Q: What does PBEsol give for Sc2Ru3Pt in R-3m?
A: The second-order elastic constant C33 is 344.5 GPa, the second-order elastic constant C44 is 93.28 GPa, the Hill-averaged Poisson ratio is 0.330, the polycrystalline longitudinal elastic wave velocity vl is 5.577 km s⁻¹, the speed of sound (shear waves, polycrystal) is 2.812 km s⁻¹ and the Debye temperature derived from elastic moduli is 371.5 K.

Task: estimate the PET-MAD-S 1.6+D3(BJ) (machine-learned potential) result for Li2MgCdAs2 in P-4m2 (remark: without LO-TO splitting).
Answer: top zone-centre optical mode 379 1/cm